Computed values

HSEsol run on MoCo (Pmma, No. 51) finished: volume = 12 Å³/atom
GGA-PBEsol run on ScInSe₃ (P2₁/m, No. 11) finished: lowest optical phonon at the zone centre (negative if imaginary) = 25.04 cm⁻¹
HSE06 run on AgHg₂InS₄ (I4̄2m, No. 121), under uniaxial strain of +3% in the [001] direction finished: volume = 25 Å³/atom
r2SCAN+D3(BJ) run on RbKPtC₂ (P3m1, No. 156) (remark: doubtful) finished: mean electronic relative permittivity = 6.666, long-wavelength refractive index (mean over directions) = 2.582
HSE06+D3(BJ) run on MgVI₄ (R3̄m, No. 166), under uniaxial strain of +3.6% in the [112̄0] direction (remark: without LO-TO splitting) finished: highest zone-center phonon = 287 cm-1
LDA run on Au₂AgGa (R3̄m, No. 166) finished: formation energy = -0.1 eV/atom
MACE-MPA-0 (machine-learned potential) run on La2MnCoSi6 (Amm2), -1.5% biaxial strain in the (001) plane (remark: without LO-TO splitting) finished: highest zone-center phonon = 345 cm-1
GGA-PBEsol run on Zn2SiO4 (I-42m) finished: elastic Debye temperature = 415.6 K [experiment: Zn2SiO4 (willemite, R-3): Debye temperature 815 K (298 K, calorimetric, effective value from room-temperature heat capacity)]
r²SCAN run on GeSi₃O₈ (Pmmm, No. 47) (remark: without LO-TO splitting) finished: highest zone-center phonon = 947 cm-1
r2SCAN+SOC run on Y₃AgZn₂ (P4/mmm, No. 123) finished: density of states within about 0.4 eV of the Fermi level = 0.742 states/eV per atom
DD-r2SCANH run on CuAu-I GaAlAs₂, (100) plane strained biaxially by -2.25%, remaining dimensions unchanged finished: calculated smallest direct gap = 1.944 eV
vdW-DF-C09 run on PtSBr₂ (P2₁/m, No. 11), +2% biaxial strain parallel to (100) finished: lowest optical phonon at the zone centre (negative if imaginary) = 55.45 cm⁻¹
r²SCAN run on Ni₃PdIn₄ (Im3̄m, No. 229) finished: volume = 16 Å³/atom
optB88-vdW run on Ba3PtO4 (I4/mmm) finished: lowest optical phonon at the zone centre (negative if imaginary) = 34.71 cm⁻¹
EAM (force field) run on TiNiAl₂ (P4/mmm, No. 123) (remark: doubtful: it relaxed to a cell whose proportions differ from the given one's by over 8%) finished: volume = 16 Å³/atom
SOGGA run on Ba₂AlNbO₆ (Fm3̄m, No. 225) finished: Poisson's ratio (Hill average) = 0.248, longitudinal speed of sound in a polycrystal = 6.946 km/s, transverse speed of sound in a polycrystal = 4.019 km/s, elastic Debye temperature = 573.8 K